First-principles data

## sulvanite Cu₃VS₄ (space group P4̄3m)
r2SCAN+rVV10 results
energy of cohesion: 4.40 eV per atom

## cubic strontium titanium oxide (space group Pm3̄m), on the r2SCAN structure
AFQMC results
energy of cohesion: 6.34 eV per atom

## rock-salt rubidium bromide (space group Fm3̄m)
r²SCAN results
energy of cohesion: 3.02 eV per atom
expt.: cohesive energy 139.3 kcal/mol, or 3.02 eV per atom

## B20 PtAl
r²SCAN results
energy of cohesion: 5.74 eV per atom

## orthorhombic SiS2 (space group Ibam), on the r2SCAN+rVV10 structure
RPA results
energy of cohesion: 4.09 eV per atom
expt.: cohesive energy 4.21 eV per atom (heats of formation)

## D023 hafnium trialuminide
r2SCAN+rVV10 results
energy of cohesion: 4.92 eV per atom

## Heusler Co₂MnGe, on the r2SCAN structure
RPA results
energy of cohesion: 3.91 eV per atom

## Tl₂CdSnSe₄ (space group I4̄2m)
r2SCAN+rVV10 results
energy of cohesion: 3.10 eV per atom

## iron trigallide (FeGa₃) (space group P4₂/mnm)
r²SCAN results
energy of cohesion: 3.40 eV per atom

## iridium triarsenide (IrAs₃) (space group Im3̄)
r²SCAN results
energy of cohesion: 4.43 eV per atom

## alpha-strontium metasilicate (space group C2/c), on the r2SCAN structure
RPA results
energy of cohesion: 5.99 eV per atom

## RbSb (space group P2₁2₁2₁)
r2SCAN+rVV10 results
energy of cohesion: 2.38 eV per atom